- AlCd<sub>4</sub>InPt<sub>2</sub> (P-6m2): GGA-PBEsol elastic constant C33 181.6 GPa, elastic constant C44 39.71 GPa, Poisson's ratio (Hill average) 0.332, longitudinal speed of sound in a polycrystal 3.973 km/s, transverse speed of sound in a polycrystal 1.994 km/s, elastic Debye temperature 249.5 K
- AsO<sub>6</sub>SbSc<sub>2</sub> (R3m), +1.6% biaxial strain in the (10-10) plane: r²SCAN-L energy relative to the unstrained cell 2.665 meV/atom, mean in-plane stress, positive in tension 2.049 GPa
- CSZr<sub>2</sub> MAX phase: DFT-LDA density of states within about 0.2 eV of the Fermi level 0.215 states/eV per atom
- PtPdSn4 (P4/mmm): AM05 density of states within about 0.2 eV of the Fermi level 0.351 states/eV per atom
- AuInNiPd (Pmmm), -3% biaxial strain in the (001) plane: HSE calculated band gap 0.0 eV
- PoSe<sub>8</sub>Te<sub>3</sub> (P2/m): r²SCAN+D3(BJ) mean distance from Te to its 6 nearest neighbours 2.821 Å, mean distance from Po to its 6 nearest neighbours 2.872 Å
- IrPt2Al2 (P-3m1): DFT-LDA density of states within about 0.2 eV of the Fermi level 0.244 states/eV per atom
- WVGe2Si2 (Amm2): r²SCAN phonon-limited resistivity at 300 K 17 μΩ cm